the reaction Ru(cyclo[CCHCHCHCH])(Cp)* → Ru(Cp)* + cyclo[CCHCHCHCH]* on Ru(0001)
functional: rev-vdW-DF2
remark: this method puts whole depositions too far uphill
ΔE$_{rxn}$ (species adsorbed separately): 0.47 eV

HCOOH* → CHOH* + O* on Mo(110) precovered with 10.7 O/nm², periodic surface cell of 1.12 square nanometres
functional: r2SCAN+rVV10//rev-vdW-DF2
remark: not checked against measurements; the layer rearranges into a lower form than its reference; the layer has a lower arrangement that the search missed
ΔE$_{rxn}$ (species adsorbed separately): -1.13 eV